PBE predicts that IrPt3Si4 (No. 6) (biaxial ε∥ = -1.5%, (001) plane) has a lattice constant a of 5.458 Å, a lattice parameter b of 3.563 Å, a unit cell dimension c of 6.103 Å, a ρ of 12.45 g/cm^3, a mean NN distance of 2.419 Å and a shortest Ir nearest-neighbour distance of 2.412 Å.
PBEsol gives HfZr2GeO8 (No. 82) (biaxial ε∥ = +1%, (001) plane) an out-of-plane strain ε⊥ for the (001) orientation of -0.657 %.
LDA predicts that RhPt2Pd2Au3 (No. 10) (biaxial ε∥ = -3%, (001) plane) (remark: doubtful) has a magnetization M of 0.00 μB per atom.
revTPSS predicts that HfGeO4 (No. 113) (biaxial ε∥ = +2.4%, (001) plane) has a calculated smallest valence-to-conduction band gap at the same k-point of 2.236 eV.
PBE+U predicts that Na4FeGaO5 (No. 63) has an enthalpy of formation of -1.80 eV/atom.
PBEsol predicts that Ge3Si (P-6m2) (-3% uniaxial strain along [0001]) has a volume per atom of 21.7 Å³/atom.
PET-OMat-S (machine-learned potential) predicts that HfZr3O8 (No. 38) (biaxial ε∥ = +3%, (010) plane) has a total energy per atom referenced to zero strain of 14.19 meV atom⁻¹ and a mean in-plane stress σ∥ (positive = tensile) of 5.744 GPa.
PBE predicts that MgSi2 (No. 166) has a calculated VBM–CBM gap of 0.00 eV.
PBEsol predicts that D0a NbNi3 has a density of states within about 0.2 eV of the Fermi energy of 0.646 states/eV per atom.
PW91 gives Zn3HgTe4 (No. 215) (P = 2 GPa) a calculated smallest valence-to-conduction band gap at the same k-point of 0.890 eV.
PET-OMat-S (machine-learned potential) predicts that BeLa2Sb2Te (P-6m2) has an enthalpy of formation of -0.62 eV/atom.
LDA gives Li4InVO6 (No. 8) (remark: doubtful: it includes the strain energy of another functional's geometry) an enthalpy of formation of -2.27 eV/atom.
PBE predicts that Cs2LiScCl6 (No. 166) has an enthalpy of formation of -2.16 eV/atom.
PET-OMat-S (machine-learned potential) predicts that Mg3Zn2Cd3Te8 (No. 6) has an enthalpy of formation of -0.61 eV/atom.
SCAN predicts that hexagonal NbB2 (+1.5% uniaxial deformation along [1-100]) has a volume per atom of 9.4 Å³/atom.
PBE+D3(BJ) predicts that V2SbAsS6 (No. 8) has a ρ of 3.955 g/cm^3, a mean NN distance of 2.392 Å, a lattice constant a of 6.227 Å, a lattice parameter b of 10.82 Å, a unit cell dimension c of 6.545 Å and a lattice angle β of the conventional cell of 110.8 °.